[HSE06] delafossite CuAlO2 in R-3m, Ag substituting for Cu, 1 in 16: calculated maximum gap around the Fermi energy = 3.421 eV, calculated ε(lowest unoccupied) − ε(highest occupied) = 3.421 eV